Relaxed structures from a DFT study of a C vacancy near the interface of SiO2 on the polar faces of 4H-SiC (model 3)

They can include metastable forms and reference structures, such as a clean host or a free molecule. Learned potentials proposed many of the starting structures, and made any amorphous part.

A periodic cell (C90H8O62Si119, charge -2), relaxed in r2SCAN:
279
Lattice="11.0972 0 0 -0.4268 11.089 0 -0.2774 0.1456 26.3739" pbc="T T T"
C 4.133 4.502 0.591
C 3.29 7.489 0.583
C 0.048 0.059 0.726
C 8.043 0.795 0.656
C 5.042 1.532 0.683
C 1.971 2.191 0.734
C 10.143 3.019 0.71
C 7.145 3.769 0.664
C 1.168 5.227 0.728
C 6.327 6.715 0.741
C 5.521 9.651 0.662
C 9.312 5.974 0.769
C 0.347 8.179 0.773
C 8.524 8.987 0.8
C 2.426 10.416 0.819
Si 3.728 2.758 1.226
Si 9.784 1.271 1.264
Si 6.749 2.033 1.302
Si 0.739 3.504 1.325
Si 8.863 4.249 1.308
Si 5.862 4.988 1.294
Si 2.878 5.744 1.26
Si 8.045 7.209 1.33
Si 5.029 7.947 1.293
Si 4.201 10.891 1.27
Si -0.091 6.462 1.355
Si 2.042 8.665 1.363
Si 10.243 9.451 1.393
Si 7.189 10.19 1.356
Si 1.637 0.55 1.603
C 3.739 2.766 3.147
C 9.747 1.282 3.183
C 6.745 2.026 3.184
C 0.763 3.504 3.212
C 8.873 4.242 3.197
C 5.877 4.985 3.177
C 2.901 5.735 3.163
C -0.08 6.465 3.233
C 8.036 7.221 3.211
C 5.029 7.946 3.182
C 2.056 8.672 3.243
C 7.184 10.168 3.222
C 4.186 10.893 3.179
C 10.193 9.431 3.264
C 1.629 0.549 3.388
Si 6.319 0.303 3.841
Si 8.458 2.516 3.831
Si 5.454 3.26 3.812
Si 2.475 4.006 3.822
Si 7.597 5.48 3.83
Si 4.602 6.22 3.824
Si 6.745 8.437 3.841
Si 3.36 1.052 3.875
Si 0.329 1.8 3.9
Si 10.584 4.742 3.856
Si 1.628 6.949 3.864
Si 9.745 7.701 3.873
Si 3.761 9.174 3.852
Si 0.783 9.893 3.936
Si 8.898 10.659 3.866
C 6.322 0.299 5.725
C 8.46 2.518 5.723
C 5.464 3.259 5.702
C 2.484 4.004 5.715
C 10.596 4.745 5.743
C 7.604 5.479 5.717
C 4.611 6.22 5.71
C 1.633 6.956 5.746
C 6.748 8.432 5.724
C 3.762 9.177 5.737
C 3.349 1.047 5.75
C 0.343 1.795 5.773
C 9.743 7.7 5.757
C 0.78 9.909 5.799
C 8.892 10.655 5.751
Si 5.892 4.988 6.345
Si 1.632 0.559 6.407
Si 9.737 1.293 6.388
Si 6.746 2.027 6.351
Si 3.762 2.774 6.363
Si 0.783 3.521 6.392
Si 8.889 4.249 6.364
Si 2.911 5.726 6.372
Si -0.07 6.47 6.395
Si 8.032 7.203 6.371
Si 5.041 7.94 6.365
Si 2.06 8.677 6.403
Si 10.166 9.421 6.414
Si 7.18 10.154 6.369
Si 4.192 10.898 6.38
C 6.747 2.024 8.222
C 3.756 2.768 8.227
C 8.903 4.253 8.236
C 5.895 4.987 8.212
C 2.915 5.73 8.245
C 8.041 7.203 8.245
C 5.042 7.938 8.233
C 7.183 10.146 8.242
C 4.185 10.895 8.248
C 1.628 0.561 8.289
C 9.744 1.291 8.255
C 0.792 3.522 8.272
C -0.058 6.479 8.275
C 2.054 8.686 8.273
C 10.168 9.424 8.294
Si 7.185 3.759 8.848
Si -0.084 0.062 8.938
Si 8.035 0.786 8.868
Si 5.029 1.54 8.875
Si 2.067 2.29 8.93
Si 10.181 3.014 8.899
Si 4.186 4.484 8.874
Si 1.223 5.248 8.937
Si 9.333 5.983 8.899
Si 6.329 6.71 8.875
Si 3.334 7.455 8.905
Si 8.465 8.917 8.924
Si 5.469 9.661 8.883
Si 2.481 10.407 8.921
Si 0.357 8.2 8.952
C 8.033 0.771 10.728
C 5.022 1.535 10.746
C 7.196 3.758 10.701
C 4.186 4.464 10.723
C 6.33 6.708 10.74
C 5.466 9.658 10.747
C -0.094 0.067 10.837
C 2.07 2.293 10.83
C 10.193 3.007 10.775
C 1.239 5.258 10.831
C 9.358 5.988 10.775
C 3.324 7.474 10.766
C 8.471 8.903 10.822
C 2.473 10.417 10.805
C 0.36 8.217 10.862
Si 6.749 2.024 11.29
Si 8.909 4.254 11.342
Si 5.875 4.975 11.34
Si 9.693 1.302 11.439
Si 8.034 7.15 11.44
Si 5.026 7.923 11.402
Si 7.168 10.136 11.39
Si 4.195 10.893 11.393
Si 1.624 0.569 11.45
Si 3.787 2.779 11.486
Si 0.799 3.543 11.462
Si 2.999 5.739 11.489
Si -0.027 6.483 11.497
Si 2.074 8.702 11.503
Si 10.162 9.435 11.514
C 6.746 1.98 13.092
C 5.757 4.961 13.131
C 8.919 4.279 13.164
C 4.959 7.859 13.228
C 1.601 0.605 13.327
C 0.783 3.559 13.348
C 8.022 7.098 13.347
C 7.135 10.087 13.257
C 4.204 10.879 13.269
C 9.632 1.306 13.355
C 3.821 2.702 13.447
C 0.019 6.501 13.41
C 2.068 8.801 13.431
C 10.148 9.459 13.463
Si 6.333 0.322 13.759
Si 3.901 5.954 13.805
Si 6.667 8.285 13.811
Si 3.368 0.992 13.921
Si 0.261 1.827 13.858
Si 8.294 2.666 13.867
Si 5.646 3.288 13.869
Si 10.561 4.785 13.907
Si 7.441 5.265 13.867
Si 3.867 9.151 13.929
Si 9.728 7.672 14.006
Si 0.788 10.011 14.048
Si 8.771 10.651 13.984
Si 2.536 3.916 14.196
Si 1.796 7.087 14.174
C 7.147 3.711 15.105
O 6.435 0.528 15.385
O 4.654 5.95 15.382
O 6.694 8.22 15.445
O 0.048 1.847 15.472
O 10.269 4.842 15.549
H 9.684 7.657 15.489
O 3.385 0.798 15.559
O 4.214 9.147 15.581
O 8.455 10.656 15.628
O 0.945 10.234 15.707
O 2.091 3.473 15.804
O 1.577 7.401 15.83
H 7.142 3.722 16.19
Si 7.093 11.051 16.433
Si 5.526 8.697 16.454
Si 2.349 0.114 16.591
Si 0.975 2.569 16.575
Si 4.608 6.026 16.963
Si 10.522 4.858 17.133
Si 1.794 6.797 17.299
O 6.287 9.897 17.266
O 1.608 1.331 17.396
O 7.892 1.143 17.467
O 3.104 5.9 17.511
O 5.184 7.479 17.464
O -0.031 3.389 17.558
O 0.564 5.851 17.63
O 5.412 4.827 17.714
O 2.675 10.468 17.819
O 9.296 5.463 18.035
O 1.805 7.831 18.555
Si 7.558 1.656 18.929
O 6.971 3.159 18.953
Si 5.659 4.097 19.117
Si 9.602 6.252 19.438
Si 2.534 10.515 19.423
O 10.453 7.654 19.483
O 4.421 3.162 19.6
O 6.501 0.669 19.688
O 8.944 1.635 19.779
Si 0.851 8.229 19.792
O 3.794 9.618 19.942
O 1.11 9.842 19.896
O 8.148 6.653 20.012
O 3.035 0.927 20.061
O 5.931 5.21 20.268
O 10.402 5.161 20.363
O 5.849 7.861 20.529
Si 3.819 2.175 20.738
Si 6.729 6.524 20.754
Si 4.742 8.926 21.045
Si 6.248 0.593 21.294
O 1.266 7.656 21.269
Si 9.013 1.695 21.38
O 5 1.547 21.663
O 2.904 3.053 21.744
O 9.378 3.185 21.848
Si 10.335 4.483 21.82
O 5.55 10.153 21.762
O 10.107 0.672 21.984
O 7.576 1.218 21.988
O 2.744 5.706 22.096
O 3.776 8.123 22.058
O 7.063 6.322 22.34
Si 2.426 7.282 22.327
O 0.669 4.119 22.457
Si 2.274 4.249 22.62
O 9.629 5.558 22.779
O 8.75 9.647 23.24
Si 8.226 5.989 23.401
Si 9.505 11.072 23.426
O 2.005 7.592 23.9
O -0.12 11.043 24.092
O 2.706 4.191 24.2
O 8.639 7.283 24.258
Si 8.059 8.751 24.399
O 9.034 0.835 24.454
O 7.757 4.924 24.495
O 6.452 8.638 24.498
O 7.155 2.439 24.649
O 5.277 4.121 24.598
O 4.089 6.407 24.744
O 3.965 9.114 24.681
O 5.959 11.118 24.658
Si 3.92 4.823 25.099
Si 3.181 7.732 25.06
Si 7.598 1.001 25.182
Si 6.758 3.88 25.191
Si 5.388 9.686 25.184
Si 0.831 0.401 25.548
O 1.374 1.975 25.684
O 8.556 9.43 25.77
O 1.755 10.556 25.765
H 4.772 1.662 25.958
H 9.9 3.187 25.986
H 0.84 5.368 26.003
H 6.068 6.859 26.021
H 0.071 8.336 26.049
H 9.07 6.134 26.054

A periodic cell (C90H8O62Si119, charge -1, net moment 1 μB), relaxed in r2SCAN:
279
Lattice="11.0972 0 0 -0.4268 11.089 0 -0.2774 0.1456 26.3739" pbc="T T T"
C 4.128 4.502 0.589
C 3.283 7.49 0.587
C 0.042 0.059 0.73
C 8.038 0.795 0.658
C 5.036 1.532 0.685
C 1.965 2.191 0.736
C 10.137 3.019 0.713
C 7.141 3.77 0.664
C 1.162 5.227 0.73
C 6.321 6.716 0.744
C 5.515 9.652 0.665
C 9.306 5.975 0.771
C 0.342 8.18 0.776
C 8.517 8.986 0.802
C 2.42 10.417 0.823
Si 3.722 2.758 1.223
Si 9.778 1.271 1.264
Si 6.744 2.033 1.301
Si 0.733 3.504 1.325
Si 8.857 4.25 1.307
Si 5.857 4.988 1.292
Si 2.873 5.744 1.258
Si 8.038 7.209 1.331
Si 5.022 7.947 1.293
Si 4.195 10.892 1.27
Si -0.097 6.463 1.354
Si 2.036 8.665 1.365
Si 10.236 9.452 1.393
Si 7.183 10.19 1.356
Si 1.63 0.551 1.605
C 3.732 2.767 3.15
C 9.741 1.283 3.187
C 6.739 2.028 3.186
C 0.757 3.505 3.216
C 8.867 4.243 3.2
C 5.87 4.986 3.179
C 2.896 5.736 3.165
C -0.086 6.465 3.236
C 8.03 7.222 3.214
C 5.022 7.948 3.185
C 2.05 8.674 3.247
C 7.178 10.17 3.225
C 4.179 10.895 3.182
C 10.187 9.432 3.268
C 1.623 0.551 3.393
Si 6.312 0.304 3.839
Si 8.451 2.516 3.83
Si 5.448 3.261 3.81
Si 2.469 4.007 3.82
Si 7.591 5.481 3.827
Si 4.596 6.221 3.821
Si 6.739 8.438 3.838
Si 3.353 1.053 3.874
Si 0.323 1.801 3.901
Si 10.578 4.743 3.854
Si 1.622 6.95 3.862
Si 9.74 7.702 3.872
Si 3.755 9.176 3.851
Si 0.777 9.895 3.935
Si 8.892 10.66 3.865
C 6.315 0.3 5.729
C 8.452 2.519 5.727
C 5.456 3.261 5.705
C 2.477 4.006 5.719
C 10.59 4.746 5.747
C 7.599 5.481 5.718
C 4.605 6.223 5.712
C 1.628 6.958 5.75
C 6.743 8.435 5.726
C 3.756 9.18 5.741
C 3.342 1.049 5.755
C 0.336 1.797 5.78
C 9.74 7.7 5.761
C 0.773 9.912 5.803
C 8.886 10.656 5.755
Si 6.737 2.029 6.348
Si 5.887 4.99 6.338
Si 1.626 0.561 6.406
Si 9.729 1.294 6.387
Si 3.754 2.776 6.36
Si 0.777 3.523 6.392
Si 8.883 4.25 6.359
Si 2.905 5.727 6.368
Si -0.073 6.469 6.394
Si 8.028 7.205 6.365
Si 5.035 7.944 6.359
Si 2.054 8.68 6.4
Si 10.16 9.422 6.412
Si 7.174 10.156 6.366
Si 4.185 10.901 6.379
C 6.736 2.026 8.226
C 3.746 2.771 8.231
C 8.896 4.254 8.237
C 5.891 4.991 8.212
C 2.91 5.732 8.248
C 8.039 7.206 8.244
C 5.038 7.945 8.234
C 7.176 10.15 8.247
C 1.621 0.562 8.297
C 9.735 1.292 8.26
C 0.786 3.525 8.281
C -0.06 6.476 8.283
C 2.047 8.687 8.277
C 10.164 9.425 8.298
C 4.175 10.901 8.256
Si 7.179 3.76 8.838
Si -0.092 0.064 8.937
Si 8.024 0.792 8.865
Si 5.015 1.546 8.877
Si 2.059 2.291 8.933
Si 10.173 3.015 8.894
Si 4.183 4.485 8.861
Si 1.223 5.247 8.942
Si 9.329 5.983 8.893
Si 6.328 6.716 8.86
Si 3.329 7.458 8.892
Si 8.46 8.921 8.919
Si 5.462 9.67 8.877
Si 2.471 10.407 8.923
Si 0.351 8.199 8.951
C 8.014 0.781 10.732
C 7.191 3.759 10.698
C 4.195 4.466 10.717
C 6.333 6.719 10.731
C -0.105 0.069 10.843
C 4.999 1.547 10.76
C 2.059 2.293 10.844
C 10.182 3.008 10.775
C 9.356 5.986 10.775
C 3.33 7.481 10.759
C 8.465 8.91 10.825
C 5.457 9.676 10.752
C 2.461 10.41 10.818
C 1.254 5.255 10.861
C 0.355 8.211 10.868
Si 6.728 2.031 11.293
Si 8.902 4.255 11.331
Si 5.89 4.98 11.303
Si 9.676 1.302 11.435
Si 8.041 7.157 11.431
Si 5.034 7.945 11.363
Si 7.162 10.147 11.386
Si 4.175 10.906 11.4
Si 1.613 0.564 11.457
Si 3.764 2.8 11.494
Si 0.78 3.532 11.469
Si 3.036 5.747 11.466
Si -0.031 6.477 11.499
Si 2.068 8.688 11.505
Si 10.159 9.435 11.514
C 6.697 2.008 13.101
C 5.776 5.003 13.111
C 8.886 4.274 13.154
C 4.987 7.892 13.216
C 1.588 0.585 13.34
C 9.589 1.295 13.35
C 8.029 7.107 13.347
C 7.119 10.103 13.256
C 4.173 10.906 13.286
C 0.701 3.511 13.357
C -0.001 6.471 13.411
C 2.077 8.714 13.445
C 3.762 2.803 13.499
C 10.145 9.451 13.466
Si 4.287 6.136 13.673
Si 6.31 0.339 13.773
Si 6.704 8.321 13.812
Si 0.211 1.781 13.868
Si 8.26 2.669 13.868
Si 5.612 3.326 13.892
Si 10.511 4.765 13.916
Si 7.466 5.284 13.869
Si 3.842 9.168 13.942
Si 3.331 1.037 13.951
Si 9.735 7.67 14.013
Si 8.76 10.646 13.989
Si 0.794 9.968 14.058
Si 1.767 6.949 14.21
Si 2.332 3.929 14.276
C 7.126 3.746 15.107
O 4.64 5.906 15.329
O 6.435 0.537 15.396
O 6.686 8.213 15.438
O -0.02 1.776 15.479
H 9.688 7.65 15.495
O 3.347 0.829 15.582
O 10.23 4.828 15.555
O 4.212 9.14 15.578
O 8.442 10.635 15.628
O 0.966 10.189 15.71
O 1.589 7.324 15.838
O 1.972 3.424 15.856
H 7.126 3.751 16.192
Si 7.092 11.049 16.445
Si 5.525 8.695 16.455
Si 2.331 0.096 16.608
Si 0.861 2.496 16.617
Si 4.621 5.989 16.93
Si 10.481 4.827 17.145
Si 1.799 6.72 17.317
O 6.28 9.889 17.266
O 1.527 1.268 17.42
O 5.18 7.446 17.421
O 7.91 1.133 17.471
O 3.126 5.839 17.477
O -0.165 3.323 17.565
O 0.594 5.74 17.632
O 5.438 4.794 17.659
O 2.698 10.466 17.813
O 9.282 5.498 18.025
O 1.817 7.767 18.553
Si 7.575 1.653 18.935
O 6.991 3.158 18.931
Si 5.673 4.088 19.088
Si 9.595 6.263 19.443
Si 2.553 10.51 19.422
O 10.465 7.65 19.459
O 4.434 3.156 19.57
O 6.513 0.67 19.686
O 8.959 1.635 19.783
Si 0.865 8.209 19.785
O 3.811 9.612 19.931
O 1.13 9.82 19.864
O 3.043 0.926 20.047
O 8.149 6.677 20.02
O 5.933 5.223 20.215
O 10.391 5.157 20.349
O 5.845 7.858 20.538
Si 3.827 2.18 20.721
Si 6.726 6.521 20.753
Si 4.746 8.93 21.055
Si 6.254 0.599 21.294
O 1.267 7.648 21.265
Si 9.022 1.696 21.387
O 5.005 1.556 21.649
O 2.911 3.067 21.716
O 9.387 3.187 21.849
Si 10.339 4.488 21.815
O 5.552 10.16 21.762
O 10.109 0.667 21.99
O 7.579 1.226 21.987
O 2.76 5.714 22.093
O 3.767 8.14 22.063
O 7.053 6.282 22.333
Si 2.426 7.285 22.332
O 0.679 4.131 22.439
Si 2.284 4.255 22.607
O 9.633 5.569 22.764
O 8.74 9.645 23.242
Si 8.225 5.977 23.395
Si 9.499 11.066 23.432
O 1.996 7.593 23.901
O -0.126 11.035 24.098
O 2.715 4.185 24.187
O 8.619 7.276 24.251
Si 8.047 8.746 24.399
O 9.028 0.835 24.457
O 7.78 4.903 24.491
O 6.44 8.634 24.5
O 5.285 4.141 24.595
O 7.137 2.432 24.652
O 4.079 6.411 24.746
O 3.953 9.118 24.686
O 5.954 11.114 24.659
Si 3.919 4.826 25.094
Si 3.171 7.735 25.062
Si 7.592 0.997 25.183
Si 6.761 3.879 25.189
Si 5.38 9.685 25.185
Si 0.825 0.4 25.55
O 1.367 1.975 25.688
O 8.549 9.421 25.771
O 1.749 10.556 25.771
H 4.767 1.662 25.96
H 9.895 3.187 25.989
H 0.833 5.367 26.005
H 6.062 6.861 26.023
H 9.062 6.136 26.055
H 0.066 8.338 26.052

A periodic cell (C90H8O62Si119), relaxed in r2SCAN:
279
Lattice="11.0972 0 0 -0.4268 11.089 0 -0.2774 0.1456 26.3739" pbc="T T T"
C 4.117 4.508 0.594
C 3.258 7.499 0.557
C 0.029 0.066 0.74
C 8.022 0.801 0.66
C 5.02 1.539 0.686
C 1.949 2.198 0.741
C 10.118 3.026 0.72
C 7.129 3.777 0.668
C 1.141 5.234 0.73
C 6.301 6.721 0.746
C 5.497 9.658 0.658
C 9.285 5.979 0.788
C 0.319 8.187 0.779
C 8.498 8.997 0.812
C 2.406 10.424 0.832
Si 3.706 2.765 1.224
Si 2.854 5.754 1.245
Si 9.761 1.277 1.265
Si 6.728 2.041 1.299
Si 0.715 3.512 1.324
Si 8.839 4.255 1.317
Si 5.841 4.994 1.295
Si 8.016 7.217 1.333
Si 4.997 7.953 1.279
Si 4.179 10.898 1.269
Si -0.117 6.47 1.357
Si 2.017 8.67 1.356
Si 10.217 9.46 1.397
Si 7.161 10.198 1.357
Si 1.615 0.559 1.611
C 9.716 1.291 3.191
C 6.714 2.036 3.19
C 3.71 2.776 3.155
C 0.733 3.514 3.218
C 8.841 4.25 3.211
C 5.846 4.994 3.185
C 2.871 5.745 3.162
C -0.111 6.474 3.241
C 8.001 7.23 3.219
C 4.994 7.955 3.18
C 2.026 8.68 3.246
C 7.151 10.178 3.229
C 4.157 10.904 3.187
C 10.162 9.441 3.273
C 1.602 0.559 3.4
Si 6.287 0.313 3.84
Si 8.425 2.523 3.831
Si 5.423 3.27 3.813
Si 2.445 4.016 3.816
Si 7.562 5.489 3.832
Si 4.57 6.23 3.818
Si 6.709 8.447 3.835
Si 3.729 9.184 3.847
Si 3.332 1.064 3.878
Si 0.297 1.808 3.896
Si 10.551 4.75 3.853
Si 1.597 6.959 3.858
Si 9.71 7.711 3.869
Si 0.753 9.902 3.932
Si 8.864 10.668 3.864
C 6.286 0.31 5.735
C 8.421 2.526 5.732
C 5.427 3.271 5.717
C 2.447 4.016 5.723
C 10.556 4.754 5.748
C 7.56 5.489 5.732
C 4.572 6.232 5.718
C 6.708 8.444 5.728
C 3.725 9.191 5.744
C 3.315 1.063 5.768
C 0.304 1.804 5.776
C 1.595 6.967 5.751
C 9.701 7.711 5.76
C 0.742 9.921 5.804
C 8.852 10.665 5.758
Si 1.594 0.572 6.398
Si 9.698 1.301 6.382
Si 6.708 2.037 6.35
Si 3.726 2.793 6.372
Si 0.742 3.528 6.378
Si 8.848 4.256 6.357
Si 5.846 4.999 6.351
Si 2.872 5.737 6.364
Si -0.113 6.481 6.377
Si 7.989 7.216 6.362
Si 5.003 7.953 6.357
Si 2.022 8.69 6.392
Si 10.126 9.432 6.404
Si 7.14 10.164 6.366
Si 4.158 10.91 6.379
C 6.705 2.033 8.236
C 8.854 4.259 8.242
C 5.838 5 8.245
C 7.991 7.217 8.248
C 5.001 7.951 8.241
C 1.587 0.576 8.293
C 9.702 1.298 8.262
C 3.716 2.795 8.261
C 0.747 3.527 8.267
C 2.861 5.748 8.254
C -0.114 6.492 8.266
C 2.012 8.702 8.274
C 10.125 9.436 8.295
C 7.14 10.154 8.257
C 4.15 10.91 8.264
Si 7.135 3.767 8.844
Si 10.974 0.072 8.929
Si 7.995 0.795 8.866
Si 4.987 1.556 8.88
Si 2.023 2.302 8.927
Si 10.138 3.02 8.887
Si 4.119 4.519 8.908
Si 1.156 5.256 8.895
Si 9.275 5.993 8.875
Si 6.285 6.725 8.873
Si 3.292 7.474 8.882
Si 0.31 8.213 8.929
Si 8.425 8.927 8.919
Si 5.428 9.669 8.888
Si 2.44 10.427 8.905
C 7.994 0.776 10.739
C 7.134 3.766 10.71
C 10.969 0.074 10.842
C 4.976 1.558 10.768
C 2.03 2.309 10.843
C 10.151 3.011 10.778
C 4.085 4.542 10.83
C 1.131 5.264 10.782
C 9.279 5.993 10.759
C 6.286 6.721 10.76
C 3.281 7.511 10.757
C 8.435 8.909 10.836
C 5.425 9.655 10.782
C 2.436 10.445 10.796
C 0.316 8.223 10.851
Si 6.711 2.025 11.289
Si 8.861 4.254 11.317
Si 5.833 4.994 11.33
Si 1.589 0.579 11.446
Si 9.662 1.304 11.434
Si -0.129 6.485 11.433
Si 7.993 7.163 11.444
Si 4.985 7.915 11.405
Si 2.033 8.741 11.45
Si 7.137 10.14 11.395
Si 4.154 10.905 11.396
Si 3.737 2.806 11.5
Si 0.757 3.55 11.452
Si 2.777 5.858 11.461
Si 10.13 9.444 11.509
C 6.734 1.969 13.096
C 8.903 4.251 13.138
C 5.817 4.941 13.147
C 1.598 0.586 13.334
C -0.079 6.472 13.348
C 4.946 7.793 13.297
C 7.118 10.082 13.27
C 4.182 10.863 13.283
C 9.63 1.306 13.359
C 0.799 3.577 13.365
C 8.004 7.094 13.383
C 2.068 8.749 13.378
C 3.819 2.74 13.477
C 10.139 9.453 13.478
Si 6.315 0.314 13.776
Si 1.687 6.975 13.8
Si 3.351 0.997 13.933
Si 0.266 1.815 13.87
Si 8.297 2.641 13.863
Si 5.667 3.245 13.906
Si 10.525 4.751 13.895
Si 7.519 5.246 13.903
Si 6.692 8.311 13.867
Si 4.549 5.977 13.999
Si 9.709 7.677 14.019
Si 3.832 9.139 13.966
Si 8.766 10.656 14.003
Si 0.792 9.978 14.059
Si 2.547 3.9 14.287
C 7.172 3.698 15.12
O 6.426 0.554 15.393
O 0.064 1.82 15.48
O 10.185 4.772 15.517
O 1.945 7.001 15.458
H 9.726 7.629 15.502
O 6.675 8.278 15.494
O 3.381 0.827 15.56
O 5.061 5.96 15.557
O 4.189 9.139 15.606
O 8.44 10.679 15.638
O 1.035 10.152 15.712
O 2.102 3.439 15.843
H 7.184 3.693 16.206
Si 5.514 8.766 16.517
Si 7.093 11.108 16.457
Si 0.976 2.515 16.611
Si 1.975 11.17 16.607
Si 10.537 4.829 17.089
Si 4.78 6.059 17.136
Si 1.929 6.688 17.067
O 6.271 9.973 17.296
O 1.602 1.265 17.406
O 0.646 5.822 17.353
O 3.228 5.817 17.434
O 7.907 1.208 17.464
O -0.017 3.373 17.558
O 5.185 7.576 17.564
O 2.829 10.497 17.789
O 5.581 4.907 17.906
O 9.383 5.463 18.033
O 1.848 7.837 18.218
Si 7.63 1.65 18.972
O 7.084 3.167 19.053
Si 5.782 4.094 19.283
Si 9.691 6.24 19.445
O 10.592 7.6 19.369
Si 2.662 10.498 19.4
Si 1.009 8.163 19.591
O 6.556 0.664 19.698
O 4.516 3.164 19.678
O 9.031 1.575 19.781
O 1.237 9.772 19.756
O 3.901 9.579 19.915
O 3.128 0.902 20.047
O 8.249 6.651 20.024
O 6.06 5.183 20.442
O 10.486 5.157 20.369
O 5.964 7.855 20.481
Si 3.885 2.141 20.781
Si 6.848 6.545 20.812
O 1.512 7.549 21.02
Si 4.853 8.899 21.03
Si 6.318 0.573 21.313
Si 9.084 1.681 21.387
O 5.055 1.498 21.701
O 2.937 2.987 21.772
O 9.434 3.184 21.822
Si 10.393 4.479 21.832
O 5.642 10.125 21.758
O 10.156 0.654 22.007
O 7.637 1.226 21.987
O 3.909 8.062 22.029
O 2.844 5.64 22.081
Si 2.542 7.228 22.234
O 7.176 6.441 22.396
O 0.723 4.106 22.459
Si 2.326 4.209 22.631
O 9.692 5.559 22.791
O 8.737 9.639 23.253
Si 9.505 11.056 23.445
Si 8.311 6.009 23.452
O 2.044 7.593 23.777
O -0.125 11.01 24.117
O 2.729 4.163 24.214
O 8.712 7.29 24.335
Si 8.066 8.742 24.424
O 9.035 0.842 24.458
O 7.805 4.911 24.496
O 6.459 8.609 24.523
O 5.301 4.163 24.597
O 5.971 11.102 24.646
O 7.139 2.437 24.656
O 4.072 6.41 24.742
O 3.965 9.118 24.655
Si 3.162 7.74 25.008
Si 3.928 4.829 25.103
Si 7.595 0.999 25.18
Si 6.774 3.89 25.19
Si 5.388 9.676 25.176
Si 0.818 0.401 25.56
O 1.354 1.977 25.694
O 8.533 9.461 25.787
O 1.744 10.56 25.78
H 4.75 1.669 25.961
H 9.871 3.197 25.995
H 0.806 5.373 26.005
H 6.044 6.86 26.025
H 9.043 6.135 26.074
H 0.035 8.343 26.055
